DFT results

[HSE06] LiNOTi in #187, on the lattice of LiZrNO: calculated band-gap energy = 1.5 eV
[HSE06] Cd3HgTe4 in #6: calculated band-gap energy = 1.0 eV [experimental value: Cd0.75Hg0.25Te (alloy, F-43m): optical gap = 1.03 eV (film, electrodeposited, annealed at 300 C, optical absorption)]
[HSE03] Ag2LaMg2 in #139: calculated band-gap energy = 0.0 eV
[LDA] C2ClFLa2N4 in #6: calculated band-gap energy = 3.2 eV
[HSE06] SiSn in #187: calculated band-gap energy = 0.7 eV
[M06] MgTe3Zn2 in #156, on the lattice of MgCd2Te3: calculated band-gap energy = 2.0 eV
[r²SCAN] Pb4SnTe5 in R-3m, -2% biaxial strain in the (0001) plane: calculated band-gap energy = 0.5 eV [experimental value: Pb0.8Sn0.2Te (alloy, Fm-3m): band gap = 0.21 eV (300 K, p-type, near-surface region, from extrapolation of capacitance curve, electrolyte capacitance-voltage)]
[HSE06] BaSrGeSe4 in Pm: calculated band-gap energy = 2.3 eV